formula	symmetry	method	remark	result
ordered In0.4Ga0.6P0.6Sb0.4	R3m, no. 160	MACE-MPA-0 (machine-learned potential)	-	modulus of rigidity (Hill average) 22.61 GPa; modulus of elasticity (Hill average) 59.55 GPa; elastic constant C11 86.98 GPa; elastic constant C12 36.29 GPa; elastic constant C13 34.82 GPa; elastic constant C33 103.1 GPa
Mg2Rh	P-3m1, no. 164	PET-OMat-S (machine-learned potential)	-	modulus of rigidity (Hill average) 29.83 GPa; modulus of elasticity (Hill average) 79.64 GPa; elastic constant C11 145.3 GPa; elastic constant C12 66.37 GPa; elastic constant C13 38.50 GPa; elastic constant C33 147.8 GPa
Ti5ZnAl4	P4/mmm, no. 123	PET-MAD-S 1.6 (machine-learned potential)	-	modulus of rigidity (Hill average) 65.22 GPa; modulus of elasticity (Hill average) 163.8 GPa; elastic constant C11 194.6 GPa; elastic constant C12 45.86 GPa; elastic constant C13 92.37 GPa; elastic constant C33 156.8 GPa
Zn2SnSe2S2	C2, no. 5	LDA	-	modulus of rigidity (Hill average) 25.66 GPa; modulus of elasticity (Hill average) 64.42 GPa; maximum phonon frequency at Γ (simulation cell) 326.5 1/cm; enthalpy of mixing ΔH_mix from the I-42m end members Zn2SnSe4 and Zn2SnS4 4.085 meV per atom; Poisson's ratio (Voigt–Reuss–Hill average) 0.255; polycrystalline longitudinal elastic wave velocity vl 3.966 km/s
Ti4Al3	P6/mmm, no. 191	EAM (force field)	doubtful: it relaxed to a cell whose proportions differ from the given one's by over 8%	modulus of rigidity (Hill average) 43.84 GPa; modulus of elasticity (Hill average) 117.5 GPa; elastic constant C11 189.2 GPa; elastic constant C12 86.63 GPa; elastic constant C13 83.01 GPa; elastic constant C33 220.0 GPa
ordered AlCuSTe0.5Se0.5	Cm, no. 8	PBEsol	-	modulus of rigidity (Hill average) 24.58 GPa; modulus of elasticity (Hill average) 65.92 GPa; Poisson's ratio (Voigt–Reuss–Hill average) 0.341; polycrystalline longitudinal elastic wave velocity vl 4.557 km/s; polycrystalline shear wave velocity 2.240 km/s
SrCu2SiSe4	I-42m, no. 121	MACE-MPA-0 (machine-learned potential)	-	modulus of rigidity (Hill average) 13.81 GPa; modulus of elasticity (Hill average) 37.60 GPa; elastic constant C11 85.10 GPa; elastic constant C12 58.91 GPa; elastic constant C13 40.03 GPa; elastic constant C33 37.01 GPa
HfSiSe	P4/nmm, no. 129	PBEsol	-	modulus of rigidity (Hill average) 84.85 GPa; modulus of elasticity (Hill average) 207.5 GPa; elastic constant C11 239.1 GPa; elastic constant C12 80.07 GPa; elastic constant C13 87.04 GPa; elastic constant C33 157.1 GPa
IrSi2	Pnnm, no. 58	MACE-MPA-0 (machine-learned potential)	-	modulus of rigidity (Hill average) 69.60 GPa; modulus of elasticity (Hill average) 183.8 GPa; Poisson's ratio (Voigt–Reuss–Hill average) 0.321; polycrystalline longitudinal elastic wave velocity vl 5.535 km/s; polycrystalline shear wave velocity 2.845 km/s; Debye characteristic temperature from elastic data 376.5 K
MgNiTh2N4	Pmm2	HSE06	-	modulus of rigidity (Hill average) 34.57 GPa; modulus of elasticity (Hill average) 94.36 GPa; Poisson's ratio (Voigt–Reuss–Hill average) 0.365; polycrystalline longitudinal elastic wave velocity vl 4.397 km/s; polycrystalline shear wave velocity 2.029 km/s; Debye characteristic temperature from elastic data 276.5 K
BaSrCa2O2S2	P3m1	PBEsol	-	modulus of rigidity (Hill average) 21.06 GPa; modulus of elasticity (Hill average) 56.02 GPa; elastic constant C11 80.36 GPa; elastic constant C12 40.06 GPa; elastic constant C13 43.84 GPa
MnGaP2O8	C2, no. 5	PET-OMat-S (machine-learned potential)	-	modulus of rigidity (Hill average) 23.56 GPa; modulus of elasticity (Hill average) 50.65 GPa; Poisson's ratio (Voigt–Reuss–Hill average) 0.075; polycrystalline longitudinal elastic wave velocity vl 4.188 km/s; polycrystalline shear wave velocity 2.838 km/s; Debye characteristic temperature from elastic data 374.7 K
NiAu7	Fm-3m	PET-OMat-S (machine-learned potential)	-	modulus of rigidity (Hill average) 14.70 GPa; modulus of elasticity (Hill average) 42.63 GPa; elastic constant C11 150.3 GPa; elastic constant C12 136.9 GPa; elastic constant C44 24.70 GPa; Poisson's ratio (Voigt–Reuss–Hill average) 0.450
SrCaPdGa	Amm2	PET-OMat-S (machine-learned potential)	-	modulus of rigidity (Hill average) 15.27 GPa; modulus of elasticity (Hill average) 39.19 GPa; Poisson's ratio (Voigt–Reuss–Hill average) 0.283; polycrystalline longitudinal elastic wave velocity vl 3.358 km/s; polycrystalline shear wave velocity 1.848 km/s; Debye characteristic temperature from elastic data 201.5 K
Sr2As2O2Te3	C2/m, no. 12	SevenNet-l3i5 (machine-learned potential)	-	modulus of rigidity (Hill average) 15.75 GPa; modulus of elasticity (Hill average) 38.54 GPa; Poisson's ratio (Voigt–Reuss–Hill average) 0.224; polycrystalline longitudinal elastic wave velocity vl 2.941 km/s; polycrystalline shear wave velocity 1.755 km/s; Debye characteristic temperature from elastic data 193.5 K
ordered Mg0.2Cd0.4Zn0.4O	Imm2, no. 44	PET-OMat-S (machine-learned potential)	-	modulus of rigidity (Hill average) 32.54 GPa; modulus of elasticity (Hill average) 88.78 GPa; Poisson's ratio (Voigt–Reuss–Hill average) 0.364; polycrystalline longitudinal elastic wave velocity vl 5.294 km/s; polycrystalline shear wave velocity 2.448 km/s; Debye characteristic temperature from elastic data 340.1 K
Li2ZnGeTe4	I-42m, no. 121	PET-MAD-S 1.6 (machine-learned potential)	-	modulus of rigidity (Hill average) 15.44 GPa; modulus of elasticity (Hill average) 39.55 GPa; elastic constant C11 46.16 GPa; elastic constant C12 28.43 GPa; elastic constant C13 20.23 GPa; elastic constant C33 42.50 GPa
TiPdAl	P6_3/mmc, no. 194	PET-OMAD-S (machine-learned potential)	-	modulus of rigidity (Hill average) 48.76 GPa; modulus of elasticity (Hill average) 131.4 GPa; elastic constant C11 253.4 GPa; elastic constant C12 118.4 GPa; elastic constant C13 82.60 GPa; elastic constant C33 223.4 GPa
MnCo3Se4	P-43m, no. 215	MACE-MPA-0 (machine-learned potential)	-	modulus of rigidity (Hill average) 20.75 GPa; modulus of elasticity (Hill average) 53.55 GPa; elastic constant C11 73.10 GPa; elastic constant C12 27.35 GPa; elastic constant C44 19.44 GPa; Poisson's ratio (Voigt–Reuss–Hill average) 0.290
Ge3HfO8	P2/m, no. 10	r²SCAN	-	modulus of rigidity (Hill average) 135.6 GPa; modulus of elasticity (Hill average) 343.7 GPa; Poisson's ratio (Voigt–Reuss–Hill average) 0.268; polycrystalline longitudinal elastic wave velocity vl 7.711 km/s; polycrystalline shear wave velocity 4.345 km/s
Cd2Zn5Te7	R3m, no. 160	PET-MAD-S 1.6 (machine-learned potential)	-	modulus of rigidity (Hill average) 20.11 GPa; modulus of elasticity (Hill average) 52.32 GPa; elastic constant C11 71.53 GPa; elastic constant C12 31.04 GPa; elastic constant C13 25.64 GPa; elastic constant C33 86.71 GPa
Ti4WCu3	P4/mmm	EAM (force field)	-	modulus of rigidity (Hill average) 52.23 GPa; modulus of elasticity (Hill average) 138.7 GPa; elastic constant C11 171.9 GPa; elastic constant C12 117.9 GPa; elastic constant C13 117.9 GPa; elastic constant C33 156.6 GPa
Al6N2PAs3	P3m1, no. 156	MACE-MPA-0 (machine-learned potential)	-	modulus of rigidity (Hill average) 29.36 GPa; modulus of elasticity (Hill average) 79.59 GPa; elastic constant C11 114.8 GPa; elastic constant C12 73.55 GPa; elastic constant C13 64.60 GPa; elastic constant C33 211.2 GPa
Gd2Cu2GeSn	P-6m2	SevenNet-l3i5 (machine-learned potential)	-	modulus of rigidity (Hill average) 33.38 GPa; modulus of elasticity (Hill average) 87.27 GPa; elastic constant C11 150.7 GPa; elastic constant C12 75.31 GPa; elastic constant C13 58.42 GPa; elastic constant C33 68.63 GPa